{"compound": "Sc₃Hf₃MnTe₂", "space_group": "P-62m, no. 189", "method": "PBEsol", "electronic density of states near the Fermi level (within about 0.4 eV) [states/eV per atom]": 0.969, "spin polarization P close to the Fermi level [%]": 0.28, "maximum local spin moment [μB]": 0.809, "magnetocrystalline anisotropy energy (positive for an easy axis) [meV/atom]": -0.028, "volumetric magnetocrystalline anisotropy K_mc (positive for easy axis, negative for easy plane) [MJ/m³]": -0.219, "atomic orbital magnetic moment (most magnetic element) [μB]": -0.021}
{"compound": "CaCoSi", "space_group": "P4/nmm, no. 129", "system": "Rh-on-Co substitution (RhCo), 1 in 8", "method": "HSE06", "electronic density of states near the Fermi level (within about 0.4 eV) [states/eV per atom]": 0.364}